DFT results

Within PBEsol, TaPt2 in Immm is found to have a formation energy of -0.77 eV per atom.
Co5Ga in C2/m was studied in AM05 (remark: doubtful: it includes the strain energy of another functional's geometry), where its formation energy equals -0.06 eV per atom.
Ge4Te3SSe4 in P1 was studied in PBEsol+D3(BJ) (remark: doubtful: it includes the strain energy of another functional's geometry), where its formation energy equals -0.09 eV per atom.
Y6Cu6Te2Se in P-62m was studied in PBEsol, where its formation energy equals -0.75 eV per atom.